formula, theory, remark, thermochemical threshold energy at 0 K [eV]
dipolar dissociation (DD) channel e⁻ + VO2F → F⁻ + [VO2]⁺ + e⁻ (gas phase), B2GP-PLYP-D3(BJ)//ωB97X-D3(BJ), not checked against measurements, 10.54